Calculated properties

Calculations on Ni₂VSi₃ [I4̄2d, No. 122] with DFT (LDA) (remark: doubtful: it includes the strain energy of another functional's geometry) yield an E_form of -0.39 eV per atom.

With SevenNet-0 (machine-learned potential), we obtain for Al₄CuPd₂ [R3̄m, No. 166] an E_form of -0.63 eV per atom.